{"compound": "CrN3NbZr", "space_group": "I4mm", "method": "PBEsol", "energy of formation [eV per atom]": -1.2}